Calculated properties

monoclinic hafnium dioxide (P21/c), As incorporated on the Hf sublattice, net spin 1 μB at charge -4 and 0 μB at charge -5 | r2SCAN (remark: it has rearranged away from the named sites; one charge is never the lowest (negative U)) | ΔQ in the one-dimensional configuration coordinate diagram (-4/-5): 3.21 amu^½ Å | largest shift in atomic position between the relaxed -4 and -5 charge states: 0.18 Å